Calculated properties

formula & symmetry & system & method & remark & isotropic hf interaction constant a of ⁶⁹Ga [MHz] & axial hyperfine coupling constant b of ⁶⁹Ga (with A∥ = a + 2b) [MHz] \\
\hline
GaN & - & niobium atom occupying a gallium lattice site, charge +1, spin 1/2, about C1 symmetry, nucleus: Ga with 4 N at 1.93 to 1.96 Å, 3.28 Å from the atom with the most spin, the lower in isotropic coupling's size of 2 such & PBEsol on HSE06 geometries & the isotropic part lacks core polarization & 106 & 3.92 \\
β-Ga$_2$O$_3$ & C2/m & silver atom occupying a gallium lattice site, charge +1, spin 1/2, on the Ga site with 6 O at a mean 2.00 Å, about C1 symmetry, nucleus: Ga with 6 O at 1.93 to 2.04 Å, 4.97 Å from the atom with the most spin & HSE06 hybrid DFT & the isotropic part lacks core polarization & -21.5 & 0.58 \\
GaAs & - & tungsten interstitial, charge +2, spin 1, about C3v symmetry, nucleus: Ga with 4 As at 2.44 to 2.50 Å, 4.69 Å from the atom with the most spin, mean of 3 alike & r2SCAN on HSE06 geometries & the isotropic part lacks core polarization; in a test radical the isotropic part was over 25% off the all-electron value & -7.74 & -0.47 \\
GaP & - & hydrogen interstitial complexed with a cadmium atom occupying a gallium lattice site, charge -1, spin 1/2, about C3v symmetry, nucleus: Ga with 4 P at 2.33 to 2.37 Å, 7.75 Å from the atom with the most spin, mean of 3 alike & r2SCAN on HSE06 geometries & this charge is never the stable one; the isotropic part lacks core polarization; in a test radical the isotropic part was over 25% off the all-electron value & 45.3 & 1.76 \\
HfZrO$_4$ & Pc & titanium atom occupying a hafnium lattice site complexed with a gallium atom occupying a hafnium lattice site, polar orthorhombic phase, Hf and Zr in alternate (001) planes, charge 0, spin 1/2, about C1 symmetry, nucleus: Ga with 4 O at 1.90 to 1.97 Å, part of the defect, 2.81 Å from the atom with the most spin & DD-PBE0 on HSE06 geometries & a lower, rearranged state exists; the isotropic part lacks core polarization & -9.45 & 0.39 \\
InGaZnO4 & P2/m & W on In's site next to a vacancy of Ga, Ga and Zn ordered in rows, charge -1, spin 1/2, on the In site with 6 O at a mean 2.19 Å, about C1 symmetry, nucleus: Ga with 5 O at 1.79 to 2.14 Å, 3.62 Å from the atom with the most spin & r2SCAN on HSE06 geometries & sensitive to the k-mesh; the isotropic part lacks core polarization; in a test radical the isotropic part was over 25% off the all-electron value & 29.9 & 1.70 \\
AlN & - & oxygen atom occupying a nitrogen lattice site complexed with a gallium atom occupying an aluminum lattice site, charge 0, spin 1/2, about Cs symmetry, nucleus: Ga with 3 N at 1.96 to 1.97 Å, part of the defect and with the most spin & r2SCAN on HSE06 geometries & this charge is never the stable one; the isotropic part lacks core polarization; in a test radical the isotropic part was over 25% off the all-electron value & 2925 & 85.2 \\
cubic diamond (C) & - & substitutional gallium impurity, charge 0, spin 1/2, about C3v symmetry, nucleus: Ga with 4 C at 1.78 to 1.86 Å, part of the defect, 1.86 Å from the atom with the most spin & HSE06 hybrid DFT & the isotropic part lacks core polarization & -155 & 77.4 \\
diamond cubic Si & Fd-3m & Au on Si's site next to Ga on Si's site, charge +1, spin 1/2, about Cs symmetry, nucleus: Ga with 3 Si at 2.39 to 2.40 Å and 1 Au at 2.64 Å, part of the defect, 4.08 Å from the atom with the most spin & r2SCAN on HSE06 geometries & the isotropic part lacks core polarization; in a test radical the isotropic part was over 25% off the all-electron value & -24.2 & 5.76 \\